Computed values

Q: What does DD-PBE0 on HSE06 geometries give for a carbon–oxygen defect pair (CN–ON) in wurtzite AlN (charge -1, spin 1/2, about Cs symmetry, nucleus: N with 4 Al at 1.87 to 1.90 Å, 1.9 Å from the atom with the most spin, mean of 2 alike) (remark: this charge is never the stable one)?
A: The isotropic part of the nitrogen-14 hyperfine tensor is 30.1 MHz, the ¹⁴N anisotropic hyperfine constant b (A∥ = a + 2b) is 1.92 MHz and the local spin population from Voronoi analysis is 0.052 electrons.

Q: What does r2SCAN on HSE06 geometries give for Be on B's site next to interstitial H in BN (space group F-43m) (charge -1, spin 1/2, about C3v symmetry, nucleus: N with 3 B at 1.51 to 1.54 Å and 1 Be at 1.68 Å, 1.84 Å from the atom with the most spin, mean of 3 alike) (remark: this charge is never the stable one; in a test radical the isotropic part was over 25% off the all-electron value)?
A: The isotropic part of the nitrogen-14 hyperfine tensor is 28.5 MHz and the ¹⁴N anisotropic hyperfine constant b (A∥ = a + 2b) is 3.53 MHz.